Computed values

- Al4 O12 Ti3 (space group R-3): TM E_form -3.1 eV/atom
- BaHfP2O8 (space group P-3m1): HSE06 (remark: doubtful: it includes the strain energy of another functional's geometry) E_form -3.1 eV/atom
- C2 Ge3 Pb2 Si3 (space group R3m): r²SCAN E_form 0.5 eV/atom
- Fe1 Mn4 Pd4 Pt1 (space group P4mm): MACE-MPA-0 (machine-learned potential) (remark: not the ground state; doubtful: it relaxed to a cell whose proportions differ from the given one's by over 8%) E_form -0.2 eV/atom